Compound, Case, Method, Remark, Result
"amorphous SiO2 with 4.1 OH per nm², carrying the product of O-H* + Ru(dmpd)2 → O-Ru(dmpd)* + Hdmpd", "reaction Ru(dmpd)* + H2 → RuH(dmpd)* + H* (with that H on an atom that held the fragment), 1.45 nm² supercell", r2SCAN+rVV10, not checked against measurements; one patch of a glass that a learned potential made; the precursor's own reaction is doubtful; the slab has a lower form, activation barrier (from the adsorbed state) 0.74 eV; transition-state energy (relative to the separated reactants) 0.13 eV; reaction energy (from the separated reactants to the adsorbed products) -0.13 eV
"Si(100)-(2×1), with one H on each dimer atom", "etch step (*O)(*Si)(*SiH)SiF + HF(g) → (*O)(*Si)SiF2 + *SiH2 (HF breaking the Si-Si dimer bond; O inserted in one of its back bonds), 1.18 nm² cell", r2SCAN+rVV10, this method missed its lab check on barriers, activation barrier (from the adsorbed state) 1.48 eV; transition-state energy (relative to the separated reactants) 1.10 eV; reverse barrier 3.04 eV
"Si0.5Ge0.5(100)-(2×1) surface, each dimer atom capped by one H", "etch step H(g) → H (on its neighbour Si), with the surface's Ge-Si parted (the first reaction of H• near the Ge-Si back bond of (*Si)2GeH2; once the site has reacted with 1 H2), at a site where one Si atom starts bonded to Si at 2.36, Ge at 2.38, Ge at 2.39, Ge at 2.40 Å, 1.22 nm² cell", r2SCAN+rVV10, this method missed its lab check on barriers; another bond may react more easily; no saddle was found; one random arrangement of the alloy; semilocal DFT tends to lower or remove radicals' barriers, activation barrier (from the start of the path) 0.00 eV